Computed values

Compound, Symmetry, Method, Result, observed
NbCl4, C2/m, r²SCAN, electronic permittivity 4.30, -
Fe2P-type barium iodide, -, r²SCAN, "electronic permittivity 4.05; lowest optical vibration at Γ 32 cm⁻¹; highest vibration at Γ, with the longitudinal shift 125 cm⁻¹; mean frequency of the polar vibrations 42 cm⁻¹", -
monoclinic AgPbMgF5, C2/c, r²SCAN, "electronic permittivity 3.09; lowest optical vibration at Γ 29 cm⁻¹; highest vibration at Γ, with the longitudinal shift 545 cm⁻¹; polar coupling factor 1/ε∞ − 1/ε0 0.286", -
monoclinic Nd8Ti8O19Se9, C2/m, r²SCAN, "electronic permittivity 7.22; lowest optical vibration -55 cm⁻¹; highest vibration at Γ, with the longitudinal shift 934 cm⁻¹; largest principal Born charge of Ti 8.42 e; largest principal refractive index 2.84", -
orthorhombic Hf(CN2)2 (hafnium carbodiimide), Pbcn, r²SCAN, "electronic permittivity 4.11; lowest optical vibration at Γ 60 cm⁻¹; highest vibration at Γ, with the longitudinal shift 2312 cm⁻¹", -
rhombohedral NaBaH3, R-3c, r²SCAN, "electronic permittivity 3.89; lowest optical vibration at Γ 28 cm⁻¹; highest vibration at Γ, with the longitudinal shift 1148 cm⁻¹; mean frequency of the polar vibrations 187 cm⁻¹", -
tetragonal ZnSb2, P4_32_12, r²SCAN, electronic permittivity 23.81, -
Cs2AgBiCl6, P-3m1, r²SCAN, electronic permittivity 3.26, -
alpha-calcium pentafluoroaluminate, -, r²SCAN, "electronic permittivity 1.96; lowest optical vibration at Γ 47 cm⁻¹; highest vibration at Γ, with the longitudinal shift 800 cm⁻¹", -
rhombohedral LiSnBr3, R3c, r²SCAN, "electronic permittivity 4.03; lowest optical vibration at Γ 40 cm⁻¹; highest vibration at Γ, with the longitudinal shift 256 cm⁻¹; mean frequency of the polar vibrations 73 cm⁻¹", -
claudetite (arsenic trioxide), -, r²SCAN, electronic permittivity 3.76, -
chalcopyrite In0.5Ga0.5P, -, r²SCAN, electronic permittivity 9.56, -
orthorhombic ZrB2O4F2, Amm2, HSE06, "electronic permittivity 2.31; lowest optical vibration at Γ -5 cm⁻¹; highest vibration at Γ, with the longitudinal shift 1570 cm⁻¹", -
hexagonal ordered Na0.5Li0.5S, P6_3/mmc, r²SCAN, "electronic permittivity 3.90; lowest optical vibration at Γ -53 cm⁻¹; highest vibration at Γ, with the longitudinal shift 487 cm⁻¹", -
Ca2Nb2O7, P21, r²SCAN, "electronic permittivity 4.47; lowest optical vibration at Γ 60 cm⁻¹; highest vibration at Γ, with the longitudinal shift 888 cm⁻¹; mean frequency of the polar vibrations 127 cm⁻¹; ions' part of the static permittivity 31.5", -
orthorhombic LiAlF4 (lithium tetrafluoroaluminate), Cmmm, r²SCAN, electronic permittivity 1.97, -
cubic RhSbTe, P2_13, r²SCAN, "electronic permittivity 23.30; lowest optical vibration at Γ 93 cm⁻¹; highest vibration at Γ, with the longitudinal shift 235 cm⁻¹", -
monoclinic SiO2 (silica), P2_1, r²SCAN, electronic permittivity 2.06, SiO2 (phase not stated): electronic permittivity = 2.3 (from n squared)
trigonal TlSbO3, P-31c, r²SCAN, "electronic permittivity 3.97; lowest optical vibration 18 cm⁻¹; highest vibration at Γ, with the longitudinal shift 660 cm⁻¹", -
triclinic LiHg2TaF8, P-1, HSE06, "electronic permittivity 2.28; lowest optical vibration at Γ 23 cm⁻¹; highest vibration at Γ, with the longitudinal shift 693 cm⁻¹", -
monoclinic TeCl, C2/m, r²SCAN, electronic permittivity 7.99, -
ZnO (zinc oxide), -, r²SCAN, electronic permittivity 4.35, "electronic permittivity = 3.7 (wurtzite, 298 K)"
BiTaO4, P-1, r²SCAN, "electronic permittivity 5.57; lowest optical vibration at Γ 47 cm⁻¹; highest vibration at Γ, with the longitudinal shift 913 cm⁻¹", -
rhombohedral Na3SCl, R3c, r²SCAN, electronic permittivity 2.74, -
monoclinic Li2BeH4 (lithium tetrahydroberyllate), Pc, r²SCAN, "electronic permittivity 2.91; lowest optical vibration at Γ 135 cm⁻¹; highest vibration at Γ, with the longitudinal shift 1806 cm⁻¹; mean frequency of the polar vibrations 372 cm⁻¹", -
tetragonal SrBrCl, P4/nmm, PBEsol, "electronic permittivity 3.58; lowest optical vibration at Γ 43 cm⁻¹; highest vibration at Γ, with the longitudinal shift 243 cm⁻¹; mean frequency of the polar vibrations 48 cm⁻¹", -
orthorhombic K2TeS2, Imm2, r²SCAN, electronic permittivity 5.06, -
TaVO5, Cmcm, r²SCAN, "electronic permittivity 4.23; lowest optical vibration at Γ 22 cm⁻¹; highest vibration at Γ, with the longitudinal shift 1071 cm⁻¹; lowest polar vibration 22 cm⁻¹", -
Na3Dy2(BO3)3, Amm2, r²SCAN, "electronic permittivity 2.99; lowest optical vibration at Γ -63 cm⁻¹; highest vibration at Γ, with the longitudinal shift 1411 cm⁻¹", -
tetragonal Tl2HgGeTe4, I-42m, r²SCAN, electronic permittivity 14.16, -
zircon-type lutetium phosphate, -, r²SCAN, "electronic permittivity 3.17; lowest optical vibration at Γ 120 cm⁻¹; highest vibration at Γ, with the longitudinal shift 1193 cm⁻¹", -
tetragonal KVO3 (potassium metavanadate), P4mm, r²SCAN, electronic permittivity 6.31, -